η2-AlCu (C2/m) (-0.8% uniaxial strain along [100]) was studied in LDA, where its DOS within ~0.2 eV of EF equals 0.204 states/eV per atom.
CsNa2CuSe2 (#99) was studied in LDA, where its cell volume per atom equals 28 Å³ per atom.